formula, space group, method, result
orthorhombic Al9 La2 Rh3, No. 63, DFT-r2SCAN, interband ε2 (0.5 eV) 40; interband ε2 (0.75 eV) 21; interband ε2 (1 eV) 10; interband ε2 (1.25 eV) 13; interband ε2 (1.5 eV) 19; interband ε2 (2 eV) 25
Y3PdAg2In3, P-62m, DFT-r2SCAN, interband ε2 (3 eV) 15; interband ε2 (5 eV) 6.6
tetragonal Pd5 Sb1 Zr1, No. 123, DFT-r2SCAN, interband ε2 (0.5 eV) 29; interband ε2 (0.75 eV) 57; interband ε2 (1 eV) 33; interband ε2 (1.25 eV) 25; interband ε2 (1.5 eV) 31; interband ε2 (2 eV) 33
orthorhombic Ca1 Cu1 Mg2, No. 63, DFT-r2SCAN, interband ε2 (0.5 eV) 94; interband ε2 (0.75 eV) 46; interband ε2 (1 eV) 37; interband ε2 (1.25 eV) 19; interband ε2 (1.5 eV) 11; interband ε2 (2 eV) 13
tetragonal Ga1 Pt4 Sr2 Zn3, No. 115, DFT-r2SCAN, interband ε2 (3 eV) 9.0; interband ε2 (5 eV) 4.7
Cu3ScTe4, P-43m, r2SCAN+rVV10, interband ε2 (3 eV) 10; interband ε2 (5 eV) 5.9
orthorhombic Y1 Zn1 Zr1, No. 63, DFT-r2SCAN, interband ε2 (0.5 eV) 49; interband ε2 (0.75 eV) 37; interband ε2 (1 eV) 33; interband ε2 (1.25 eV) 29; interband ε2 (1.5 eV) 23; interband ε2 (2 eV) 19
monoclinic Ir1 La1 Ni1, No. 12, DFT-r2SCAN, interband ε2 (0.5 eV) 67; interband ε2 (0.75 eV) 45; interband ε2 (1 eV) 40; interband ε2 (1.25 eV) 31; interband ε2 (1.5 eV) 28; interband ε2 (2 eV) 26